Simulation summary

In the lab, Si0.5Ge0.5 (alloy, amorphous) shows an optical gap of 1.43 eV (film, hydrogenated a-Si,Ge:H, about 50 at.% Ge, magnetron sputtered, Tauc plot). We ran HSEsol on the (110) surface plane of zinc-blende Si0.5Ge0.5 (space group F-43m) (H-capped slab of thickness 9.9 Å) and found that its computed band gap is 1.7 eV.

We ran PET-OMat-S (machine-learned potential) on ordered Cs0.5Rb0.5ZnBr3 (space group P-6m2) and found that its highest zone-centre vibration of the computed cell is 183.3 cm⁻¹ and its energy of mixing from CsZnBr3 and RbZnBr3 in the P63/mmc structure is 1.076 meV/atom.

We ran HSEsol on the (110) surface plane of CdPdO2 (space group Pmna) (7.0 Å thick film) and found that its computed smallest direct gap is 1.834 eV.

When the (10-10) surface plane of mercury telluride (space group P3221) (5.5 Å thick film) is calculated with DFT-PBE, the mean distance to the nearest neighbour is 2.893 Å, the distance between the film's outermost nuclei is 4.970 Å and the shortest distance between two atoms is 2.793 Å.